Calculated properties

Measurements on LiGaTe2 (I-42d) find a band gap of 2.41 eV (chalcopyrite, single crystal, 298 K) and a band gap of 2.31 eV (chalcopyrite). According to HSE06, chalcopyrite LiGaTe2 (space group I-42d) has a calculated least direct gap of 2.58 eV and a calculated band gap with spin-orbit coupling of 2.22 eV.

At the r2SCAN level, the (001) Hg2Ru6Ta11 surface (space group I4/mmm) (remark: on (001), next to Hg and Ru) shows a barrier to splitting gaseous O2 in r2SCAN of 0.13 eV.